DFT results

tetragonal CoFe$_3$ [P4/mmm], (111)-oriented surface; RPBE; work function: 4.56 eV